First-principles data

DFT-PBE predicts that rhombohedral AlZnScO<sub>4</sub> (R3m, No. 160) has an average electron effective mass of 0.42 mₑ.

rev-vdW-DF2 gives a two-dimensional crystal of orthorhombic GeS (number of layers: 3) an average electron effective mass of 1.51 mₑ.